{"compound": "Mo3WSe4Te4", "space_group": "P3m1", "system": "neutral Va_Te defect (site 3 of 4), 36-atom cell, from the pure elements", "method": "rVV10", "E_f [eV]": 2.1}